Simulation summary

formula & symmetry & system & theory & compression modulus [GPa] & observed \\
\hline
hexagonal ZrN (zirconium nitride) & P63/mmc & at the lattice parameters of NbN & PET-OMat-S (machine-learned potential) & 349 & unstrained ZrN (Fm-3m): bulk modulus = 248 GPa \\
rhombohedral MgTe2Zn & R3m & - & GGA-PBEsol & 42 & - \\
trigonal AsCd2Cl & P3m1 & - & PET-OMAD-S+D3(BJ) (machine-learned potential) & 31 & - \\
trigonal AlAs4Ga3 & P3m1 & - & GFN1-xTB (tight binding) & 55 & - \\
ScNbSiGe & Pmc21 & - & SevenNet-l3i5 (machine-learned potential) & 144 & - \\
titanium dioxide(B) & C2/m & - & GFN1-xTB (tight binding) & 142 & TiO2 (rutile, P42/mnm): bulk modulus = 216 GPa (isothermal) \\
cubic perovskite BaNbO3 & Pm-3m & - & GGA-PBE & 170 & - \\
cubic PdSe (palladium(II) selenide) & Fm-3m & - & GGA-PBE & 106 & - \\
Ti & Fm-3m & - & GFN1-xTB (tight binding) & 155 & Ti (hcp, P63/mmc): bulk modulus = 107.3 GPa (single crystal, 298 K, adiabatic) \\
tetragonal Al2GaN4Y & P-42m & at the lattice parameters of ScGaAl2N4 & PET-OMat-S (machine-learned potential) & 199 & - \\
rock-salt aluminum arsenide & - & - & r²SCAN & 90 & AlAs (F-43m): bulk modulus = 78.1 GPa \\
Li2RuAl & F-43m & - & PET-MAD-S 1.6 (machine-learned potential) & 87 & - \\
orthorhombic Ir2Mn5Zn & Amm2 & - & MACE-MPA-0 (machine-learned potential) & 94 & - \\
orthorhombic InAsO4 (indium arsenate) & Cmmm & - & GGA-PBE & 162 & - \\
rhombohedral GaInSb2 & R-3m & - & PET-MAD-S 1.6 (machine-learned potential) & 53 & - \\
CdCuO2 & P4/mmm & - & GGA-PBE & 136 & - \\